Simulation summary

DFT (r2SCAN) gives interstitial O at the coincidence interface of C54 TiSi2(001) with N-terminated TiN(111) (one solute atom per 1.38 nm², matched at 7:19 surface cells, rotated by 4.2°, TiN strained by -3.1% and -3.6%, with a the shortest axis and c the longest) (remark: not checked against measurements; an idealized interface, with no sites tried inside the TiN) a lowest segregation energy relative to an interstitial site in bulk TiSi₂ (negative = favored) of -2.60 eV.
DFT (r2SCAN) predicts that interstitial O at the coincidence interface of C54 TiSi2(001) with N-terminated wurtzite AlN(000-1) (1 solute atom/0.79 nm², supercell matching 4:9 surface cells, rotation θ = 0.1°, ε(AlN) = 2.5%, 1.9%, with a < b < c) (remark: not checked against measurements; an idealized interface, with no sites tried inside the AlN) has a lowest segregation energy relative to an interstitial site in bulk TiSi₂ (negative = favored) of -2.87 eV.